With HSE06 hybrid DFT, we obtain for KMnHfS$_3$ (#63) a computed band gap of 0.00 eV.

With r2SCAN meta-GGA, we obtain for Y$_6$Sc$_2$Ag (#136) a computed band gap of 0.00 eV.

Calculations on VCr$_3$Al$_2$C$_2$ (#156) with r2SCAN meta-GGA yield a computed band gap of 0.00 eV.

Calculations on NH$_4$Gd(C$_2$O$_4$)$_2$·H$_2$O (#13) with HSE06 hybrid DFT yield a computed band gap of 4.90 eV.

With r2SCAN meta-GGA, we obtain for PbSbO(PO$_4$) (#2) a computed band gap of 3.30 eV.

With HSE06 hybrid DFT, we obtain for KCaAsO$_4$·8H$_2$O (#38) a computed band gap of 6.38 eV.

With HSE06 hybrid DFT, we obtain for FrSmO2 (R-3m) (remark: 4f levels left out) a computed band gap of 3.75 eV.

With HSE06 hybrid DFT, we obtain for CaCu6O8 (Fm-3m) a computed band gap of 0.00 eV.

Calculations on YAgGe$_2$S$_6$ (#15) with HSE06 hybrid DFT yield a computed band gap of 2.50 eV.

With r2SCAN+U+rVV10, we obtain for Na$_4$LiVI$_8$ (#65) a computed band gap of 1.20 eV.

With HSE06 hybrid DFT, we obtain for FrNpS2 (P63/mmc) a computed band gap of 1.44 eV.

With HSE06 hybrid DFT, we obtain for MnAlP (#62) a computed band gap of 0.00 eV.

Calculations on SrSn$_2$F$_{11}$ (#65) with HSE06 hybrid DFT yield a computed band gap of 4.48 eV.

With HSE06 hybrid DFT, we obtain for Gd3Cu3Sb4 (I-43d) a computed band gap of 0.45 eV.

Calculations on Eu(OH)Cl (#186) with HSE06 hybrid DFT yield a computed band gap of 2.51 eV.

Calculations on Y$_4$PtS$_3$ (#65) with HSE06 hybrid DFT yield a computed band gap of 0.00 eV.

Calculations on La2SnO (P4/nmm) with HSE06 hybrid DFT yield a computed band gap of 0.00 eV.

With r2SCAN meta-GGA, we obtain for TlInCr2O8·2H2O (C2/m) a computed band gap of 2.48 eV.

With HSE06 hybrid DFT, we obtain for CsHgCl2 (I4/mmm) a computed band gap of 0.09 eV.

With HSE06 hybrid DFT, we obtain for C$_{38}$H$_{28}$N$_2$O$_8$ (#2) a computed band gap of 3.49 eV.

With r2SCAN+rVV10, we obtain for Ca$_6$RhBi$_2$ (#189) a computed band gap of 0.00 eV.

With HSE06 hybrid DFT, we obtain for WO(PO$_4$) (#15) a computed band gap of 0.99 eV.

Calculations on LaCoN$_3$ (#12) with HSE06 hybrid DFT yield a computed band gap of 1.36 eV.

With HSE06 hybrid DFT, we obtain for Rb$_2$Cd$_2$PuTe$_4$ (#12) a computed band gap of 0.43 eV.